Compound, Space group, Case, Theory, Remark, Computed band gap E_g [eV], lab value
clinopyroxene LiFeSi2O6, C2/c, -, HSE06, not the ground state; doubtful: two programs disagree under PBEsol, 3.99, -
Lu2VBiO8, I-4, -, HSE06, -, 3.51, -
Pt4Ni5, -, "(100) film, about 8 Å thick ({110} on the underlying cubic axes), with Fe for the outermost Ni", HSEsol, -, 0.00, -
orthorhombic MgCd2S3, Cmc21, -, rVV10, -, 1.67, -
Y2PdGa2, C2/m, "(010) surface, 6.4 Å film", HSE06, -, 0.00, -
monoclinic CrRh2Te4, C2/m, "(110) surface, 3.8 Å thin film", PBEsol, -, 0.00, -
Sc6Te3S2, C2, -, HSEsol+SOC, -, 0.00, -
hexagonal MoSeTe, P63mc, "freestanding sheet, 4 ML", LDA, doubtful: so small a gap may close between the k-points, 0.03, -
orthorhombic RuWO5, Amm2, "(110) surface, 4.0 Å thin film", HSE06, doubtful: the gap is so narrow that the bands may be crossed or inverted, 0.05, -
monoclinic Bi3Te2Se2, C2/m, -, PBEsol, -, 0.00, -
cubic Pd2Si, Fm-3m, -, HISS, -, 0.00, "Pd2Si (P-62m): band gap 0 eV (a metal, no gap)"
monoclinic CsCuAs, C2/m, "(010) surface, 4.1 Å thin film", HSE06, -, 0.43, -